First-principles data

HISS predicts that V_O with added H near the a-Al₂O₃/a-SiO₂ interface (within non-crystalline Al₂O₃, 2.1 Å from interface no. 1) (remark: one site in one model; a metastable level in HSE06; the defect moves or rebonds away from this site; includes a wider rearrangement of the stack; the same calculation in HSE06 missed its lab check) has a transition level above valence band of amorphous Al2O3 (0/-1) of 4.33 eV.